Calculated properties

Calculations on cubic Pt₇Sb [Fm3̄m, no. 225] with GFN1-xTB (tight binding) yield a lowest optical phonon at the zone centre (negative if imaginary) of 61.49 cm⁻¹.
With rVV10, we obtain for RhBr3 [C2/m] (at 1 GPa) a volume of 25.6 Å³ per atom.
With SevenNet-l3i5 (machine-learned potential), we obtain for orthorhombic MgHfAg₄ [Cmmm, no. 65] (at 1.5 GPa) a volume of 18.4 Å³ per atom.
With r²SCAN, we obtain for monoclinic BiSbSiO₅ [Cm, no. 8] a longitudinal speed of sound in a polycrystal of 4.387 km/s, a transverse speed of sound in a polycrystal of 2.404 km/s and an elastic Debye temperature of 332.8 K.
With PBEsol, we obtain for orthorhombic CsLiAuBi [Ama2, no. 40] (remark: without LO-TO splitting) a top optical phonon of 277 cm⁻¹.
With PBEsol, we obtain for tetragonal Rh₅Ru [P4/mmm, no. 123] a resistivity times mean free path, ρλ (in the basal plane) of 3.705 10⁻¹⁶ Ω m², a resistivity times mean free path, ρλ (along c) of 5.261 10⁻¹⁶ Ω m², a Poisson's ratio (Hill average) of 0.248, a longitudinal speed of sound in a polycrystal of 6.587 km/s, a transverse speed of sound in a polycrystal of 3.813 km/s and an elastic Debye temperature of 529.5 K.
Calculations on orthorhombic CdMnTe₂ [Pmm2, no. 25] with r²SCAN (remark: not the ground state; without LO-TO splitting) yield a top optical phonon of 196 cm⁻¹.
With r²SCAN, we obtain for orthorhombic SrTiSi₂O₇ [Cmcm, no. 63] (+1.5% uniaxial strain along [001], other dimensions held) (remark: without LO-TO splitting) a top optical phonon of 1244 cm⁻¹.
With HSE06, we obtain for tetragonal Rb₂ZrClI₄Br [I4mm, no. 107] a computed band gap of 2.78 eV.
With AM05+SOC, we obtain for stannite-type Cu₂FeGeSe₄ a net moment of 0.00 μB per atom.
Calculations on tetragonal MoCrN [P4/nmm, no. 129] with PBEsol yield a volume of 10.4 Å³ per atom.
With r²SCAN, we obtain for monoclinic MgAsSe₂Br [C2/m, no. 12] a volume of 25.4 Å³ per atom.
With r2SCAN+rVV10, we obtain for RuAlCl6 [R-3m] (-2% uniaxial strain along [0001]) (remark: not the ground state) a mean transverse strain of 0.508 %.
Calculations on tetragonal NaLiAg₂HfS₄ [P4̄2m, no. 111] (-2% biaxial strain in the (001) plane) with r²SCAN yield a lattice constant a of 5.926 Å, a lattice constant c of 6.189 Å, a density of 4.221 g/cm³, a mean distance to the nearest neighbour of 2.491 Å, a shortest distance from Hf to its first shell of neighbours of 2.394 Å and a longest distance from Hf to its first shell of neighbours of 2.394 Å.
With HSE06, we obtain for rhombohedral BaHfF₆ [R3̄m, no. 166] a computed band gap of 9.25 eV.
Calculations on rhombohedral CdZn₃Sn₂O₈ [R3̄m, no. 166] with r²SCAN yield a volume of 12.1 Å³ per atom.